First-principles data

AlInAs2(100) [zincblende (110)]/La2SiO5(10-1) interface / r2SCAN+rVV10 / work of separation: 1.25 J/m² / shortest distance across: 1.79 Å / interface dipole: 1.70 eV
CuAu(101) bonded to TaC(110) / r2SCAN+rVV10 / work of separation: 3.67 J/m² / work of adhesion (at most twice the metal's surface energy): 2.81 J/m² / contact angle: 0 degrees / spacing: 2.05 Å
Si3Ge(112) [diamond structure (110)]/CdTe(110) interface / r2SCAN+rVV10 / work of separation: 1.04 J/m² / shortest distance across: 2.52 Å / interface dipole: 0.57 eV
Ta2Se3(10-1)/AlN(11-20) interface / r2SCAN+rVV10 (remark: this method failed a lab check: work of separation) / work of separation: 0.42 J/m²
P63/mmc Ti3Al(0001) on P-421c Pd4S(100) / r2SCAN+rVV10 / work of separation: 5.09 J/m² / shortest distance across: 2.51 Å / contact potential: -0.54 eV
t-ZrO2(001)/ferroelectric orthorhombic HfO2(100) interface / r2SCAN+rVV10 / work of separation: 3.49 J/m² / shortest distance across: 2.13 Å / interface dipole: -0.10 eV
LaLuO3(100)/AlInAs2(112) [zincblende (110)] interface / r2SCAN+rVV10 / work of separation: 1.65 J/m² / shortest distance across: 1.77 Å / interface dipole: -1.41 eV
GaAs(110)/ErNiSb(110) interface / r2SCAN+rVV10 / work of separation: 1.39 J/m² / shortest distance across: 2.36 Å / interface dipole: 0.91 eV
Pm-3m ScPt(110) on Fm-3m TiC(100) / r2SCAN+rVV10 / work of separation: 2.36 J/m² / shortest distance across: 2.10 Å / contact potential: -0.96 eV
V2AlC(0001)/Mo3Ga(100) interface / r2SCAN+rVV10 / work of separation: 5.14 J/m² / shortest distance across: 2.56 Å / contact potential: 0.14 eV
P21/c MoO2(10-1) on R-3m GeSb2Te4(0001) / r2SCAN+rVV10 (remark: this method failed a lab check: work of separation) / work of separation: 0.28 J/m²
MgH2(101)/triclinic HfZrO4(101) [baddeleyite (-101)] interface / r2SCAN+rVV10 / work of separation: 1.35 J/m² / shortest distance across: 1.86 Å / interface dipole: 0.53 eV
Pnma NiSi(111) on Fm-3m Xe(100) / r2SCAN+rVV10 (remark: this method failed a lab check: work of separation) / work of separation: 0.22 J/m²
LaZn(110)/rhombohedral GeTe(11-20) interface / r2SCAN+rVV10 (remark: this method failed a lab check: work of separation) / work of separation: 2.81 J/m²
ZrTe(10-11)/Nb2O5(100) interface / r2SCAN+rVV10 (remark: this method failed a lab check: work of separation) / work of separation: 2.30 J/m²
I4/mmm Pt2Si(101) on Fm-3m HfO2(111) / r2SCAN+rVV10 (remark: this method failed a lab check: work of separation) / work of separation: 0.72 J/m²
MoP(0001)/Mn3Ga(001) interface / r2SCAN+rVV10 / work of separation: 4.89 J/m² / shortest distance across: 2.53 Å / contact potential: -0.03 eV
Pr2O2Te(103)/Ba2BiSbO6(10-14) interface / r2SCAN+rVV10 / work of separation: 0.94 J/m² / shortest distance across: 2.41 Å / interface dipole: 0.66 eV
Ag2BaGeS4(100)/trigonal La2O3(0001) interface / r2SCAN+rVV10 / work of separation: 0.67 J/m² / shortest distance across: 2.28 Å / interface dipole: 0.90 eV
Ta2Si(101)/LuNbO4(010) interface / r2SCAN+rVV10 (remark: this method failed a lab check: work of separation) / work of separation: 1.45 J/m²
In(101) bonded to β-gallia-type Ga2O3(010) / r2SCAN+rVV10 (remark: this method failed a lab check: a work of adhesion's change between two substrates) / work of separation: 1.28 J/m² / work of adhesion (at most twice the metal's surface energy): 1.03 J/m² / contact angle: 0 degrees
NiAl(111)/Mn2Au(110) interface / r2SCAN+rVV10 / work of separation: 2.93 J/m² / shortest distance across: 2.28 Å / contact potential: -0.24 eV
R-3m Sr3V2O8(0001) on P63/mmc MgMoN2(0001) / r2SCAN+rVV10 / work of separation: 2.21 J/m² / shortest distance across: 2.09 Å / interface dipole: -2.39 eV
I4/mmm TiAl3(112) on P3121 GaPO4(10-10) / r2SCAN+rVV10 (remark: this method failed a lab check: work of separation) / work of separation: 1.16 J/m²